| crystal | system | functional | remark | energy of molecular adsorption, with negative values meaning bound [eV] |
|---|---|---|---|---|
| bare tungsten(110) | HfCl4 adsorbed on a full inhibitor layer of trimethylamine (bound by NMe3 → C3H8N* + ½ H2; 3.4 per nm²), 1.48 nm² periodic slab model | optB88-vdW//r²SCAN+rVV10 | not checked against measurements; it binds more strongly between the inhibitors | -0.56 |
| non-crystalline SiO2 with 4.1 surface OH groups per square nanometer | MoO2Cl2 adsorbed on a full inhibitor layer of ethanol (bound by EtOH + OH* → C2H5O* + H2O; 3.4 per nm²), 1.45 nm² periodic slab model | rev-vdW-DF2//r²SCAN+rVV10 | not checked against measurements; one patch of a glass that a learned potential made; the slab has a lower form | -0.46 |
| amorphous TiO2 with 4.1 OH per nm² | bis(ethylcyclopentadienyl)ruthenium adsorbed on a full inhibitor layer of pyridine (bound by pyridine + H* → C5H6N*; 1.4 per nm²), less one molecule per cell,, 1.46 nm² cell | r²SCAN+rVV10 | not checked against measurements; one patch of a glass that a learned potential made | -1.00 |
| clean TiN (100) facet | tricarbonyl(2,3-dimethylbutadiene)ruthenium adsorbed on a full inhibitor layer of acetic acid (bound by AcOH → C2H3O2* + ½ H2; 5.6 per nm²), less one molecule per cell,, 1.78 nm² periodic slab model | r²SCAN+rVV10 | not checked against measurements | -1.25 |